DFT results

Task: estimate the r2SCAN meta-GGA result for W substituting for Si at the Σ9 (221)[1-10] symmetric tilt grain boundary in fluorite CoSi2 (0.79 solute atoms per nm²) (remark: not checked against measurements).
Answer: segregation energy from the same sort of site in bulk CoSi2 (negative if bound) at the most stable site -0.86 eV